Simulation summary

We ran SCAN+rVV10 on neutral V_Rh in RhPtNi2Ge2 in No. 99 (supercell of 24 atoms) and found that its density of states within about 0.4 eV of the Fermi level is 0.408 states/eV per atom.
When Fe substituting for Cu in L12 AuCu3 in Pm-3m (1 in 24) is calculated with optB88-vdW, the density of states within about 0.4 eV of the Fermi level is 0.361 states/eV per atom, the spin polarisation near the Fermi level is -21.75 %, the net spin moment of the cell is 2.528 μB and the largest spin moment on one atom is 2.699 μB.
We ran HSE06 hybrid DFT on Si_Sn (site 2 of 2) in AgSn2Sb3 in No. 9 (1 out of 12) and found that its density of states within about 0.4 eV of the Fermi level is 0.087 states/eV per atom.
We ran r2SCAN+rVV10 on N substituting for O in anti-CdI2-type Ti2O in P-3m1 (1 in 9) and found that its density of states within about 0.4 eV of the Fermi level is 0.359 states/eV per atom.
When a neutral N vacancy (next to 3 Y and 3 Zr) in Y2Zr2N3 in P-1 (35-atom cell) is calculated with BEEF-vdW, the density of states within about 0.4 eV of the Fermi level is 0.468 states/eV per atom.
When Pd_Cu in Ni3Cu in No. 123 (1 out of 8) is calculated with DFT (PBEsol), the density of states within about 0.4 eV of the Fermi level is 1.306 states/eV per atom, the spin polarisation near the Fermi level is -56.68 %, the net spin moment of the cell is 13.78 μB and the largest spin moment on one atom is 0.663 μB.
When neutral V_Pt in PuPt2 in No. 227 (supercell of 24 atoms) is calculated with DFT (PBEsol), the density of states within about 0.4 eV of the Fermi level is 2.284 states/eV per atom, the spin polarisation near the Fermi level is 78.93 %, the net spin moment of the cell is 41.62 μB and the largest spin moment on one atom is 4.993 μB.
We ran HSE06 hybrid DFT on Ta8Pd in No. 139 and found that its density of states within about 0.4 eV of the Fermi level is 0.651 states/eV per atom.
We ran SOGGA on Mo_Mn (site 1 of 2) in WMn2 in No. 194 (1 out of 24) and found that its density of states within about 0.4 eV of the Fermi level is 1.274 states/eV per atom.
We ran MS0 on La substituting for Nb in beta-Nb2C in P-31m (16.7% La) and found that its density of states within about 0.4 eV of the Fermi level is 0.601 states/eV per atom.
We ran r2SCAN+SOC on neutral Bi_Mg in MgBi2 in No. 12 (supercell of 36 atoms) (remark: doubtful: the cells may differ in a second way, such as a distortion that only some of them made, so their differences needn't come from the stated change) and found that its density of states within about 0.4 eV of the Fermi level is 0.438 states/eV per atom.
We ran r2SCAN meta-GGA on Bi_Se (site 5 of 7) in Hf2Ta2Se7Te in No. 6 (1 out of 14) and found that its density of states within about 0.4 eV of the Fermi level is 0.421 states/eV per atom.
We ran r2SCAN meta-GGA on a neutral Bi-on-Eu antisite in EuBi2O4Cl in P4/mmm (32-atom cell) and found that its density of states within about 0.4 eV of the Fermi level is 0.118 states/eV per atom, its spin polarisation near the Fermi level is 84.94 %, its net spin moment of the cell is 18 μB and its largest spin moment on one atom is 5.881 μB.
When Mg_Bi (4-fold site) in LaPdBi2 in No. 12 (1 out of 16) is calculated with r2SCAN meta-GGA, the density of states within about 0.4 eV of the Fermi level is 0.515 states/eV per atom.
When TaW3N4 in C2 is calculated with r2SCAN+SOC, the density of states within about 0.4 eV of the Fermi level is 0.345 states/eV per atom and the energy of mixing from WN and TaN in the I41md structure is -8.202 meV/atom.
We ran HSE06 hybrid DFT on Bi substituting for Sb (site 5 of 5) in Ga8As3Sb5 in P1 (1 in 10) and found that its density of states within about 0.4 eV of the Fermi level is 0.031 states/eV per atom.
We ran r2SCAN meta-GGA on neutral V_Ba in BaFeCoP2 in No. 119 (supercell of 25 atoms) and found that its density of states within about 0.4 eV of the Fermi level is 0.381 states/eV per atom.
We ran DFT (PBEsol) on Sr2IrGe in No. 160 and found that its density of states within about 0.4 eV of the Fermi level is 0.808 states/eV per atom, its shear modulus (Hill average) is 10.23 GPa, its Young's modulus (Hill average) is 27.46 GPa, its elastic constant C11 is 80.66 GPa, its elastic constant C12 is 41.58 GPa and its elastic constant C13 is 8.09 GPa.
We ran OFR2 on Ta6IrRh in No. 200 and found that its density of states within about 0.4 eV of the Fermi level is 0.592 states/eV per atom.
We ran OFR2 on NbFeCo4 in No. 216 and found that its density of states within about 0.4 eV of the Fermi level is 1.209 states/eV per atom, its spin polarisation near the Fermi level is -57.70 % and its largest spin moment on one atom is 2.688 μB.
When neutral V_Si (next to 4 Mo, 1 Nb and 5 Si) in NbWMo2Si8 in No. 123 (supercell of 48 atoms) is calculated with r2SCAN-L, the density of states within about 0.4 eV of the Fermi level is 0.290 states/eV per atom.
When Pt2Ni2GeSi in No. 99 is calculated with HSE06 hybrid DFT, the density of states within about 0.4 eV of the Fermi level is 0.109 states/eV per atom.
We ran r2SCAN+SOC on Nb7Ir6 in R-3m and found that its density of states within about 0.4 eV of the Fermi level is 0.807 states/eV per atom.
We ran HSE06 hybrid DFT on neutral V_Ba (site 3 of 4) in Ba4Au3Al in No. 25 (supercell of 32 atoms) and found that its density of states within about 0.4 eV of the Fermi level is 0.623 states/eV per atom.
When neutral V_Zn (12-fold site) in AuAg5Zn6 in No. 2 (supercell of 24 atoms) is calculated with HSE06 hybrid DFT (remark: doubtful: the k-mesh, or the interpolation on it, may be too coarse), the density of states within about 0.4 eV of the Fermi level is 0.233 states/eV per atom.
We ran HISS on neutral H_i in Y4Pd3Ge in No. 25 (supercell of 32 atoms) and found that its density of states within about 0.4 eV of the Fermi level is 0.487 states/eV per atom.
When neutral Se_Br in AuSe6Br2 in No. 2 (supercell of 27 atoms) is calculated with r2SCAN meta-GGA (remark: doubtful: the average over energy may be far from the value at the Fermi level itself, and can even change the other way), the density of states within about 0.4 eV of the Fermi level is 0.298 states/eV per atom.
We ran r2SCAN meta-GGA on WPd9Zn2 in No. 123 and found that its density of states within about 0.4 eV of the Fermi level is 0.635 states/eV per atom.
When a neutral Sn vacancy (site 5 of 5) in Au6AgSn5 in Pm (24-atom cell) is calculated with r2SCAN meta-GGA, the density of states within about 0.4 eV of the Fermi level is 0.360 states/eV per atom.
We ran HISS on Ca2IrInN in No. 123 and found that its density of states within about 0.4 eV of the Fermi level is 0.357 states/eV per atom.
We ran DFT (PBEsol) on HfCoAs in No. 62 and found that its density of states within about 0.4 eV of the Fermi level is 0.439 states/eV per atom.
When Ti6WIr5 in No. 65 is calculated with DFT (PBEsol), the density of states within about 0.4 eV of the Fermi level is 0.857 states/eV per atom, the shear modulus (Hill average) is 79.92 GPa, the Young's modulus (Hill average) is 216.0 GPa, the Poisson's ratio (Hill average) is 0.351, the longitudinal speed of sound in a polycrystal is 5.079 km/s and the transverse speed of sound in a polycrystal is 2.433 km/s.